1. RbBaP in F-43m, #216: DFT (PBEsol) min. optical phonon freq. at Γ (imag. as negative) 86.51 cm⁻¹, signed birefringence (n_ε − n_ω) 0.000